First-principles data

tetragonal Pd9Sn2Bi in P4/mmm, tetragonal, Cd-on-Sn substitution, 25% Cd-doped
functional: MS2
remark: doubtful: the average over energy may be far from the value at the Fermi level itself, and can even change the other way
density of states within about 0.4 eV of the Fermi level: 0.464 states/eV per atom